First-principles data

orthorhombic Ga5Rh6Sc [Cmmm, #65]
functional: DFT (LDA)
density of states within about 0.4 eV of the Fermi level: 0.379 states/eV per atom

monoclinic InTlNa2S4 [P2/m, #10], neutral Na vacancy (site 2 of 2), cell size N_atoms = 32
functional: CAM-B3LYP
remark: doubtful
calculated widest gap near the Fermi level: 2.885 eV
calculated gap between filled and empty levels: 2.885 eV

orthorhombic PbBa2F6(100) slab [Immm, #71], 4.3 Å thick film
functional: HISS
remark: doubtful: it includes the strain energy of another functional's geometry
surface energy: 0.35 J/m2

tetragonal Al5Cu4Rh(110) slab [P4/m, #83], 4.6 Å thick film
functional: HISS
density of states within about 0.2 eV of the Fermi level: 0.370 states/eV per atom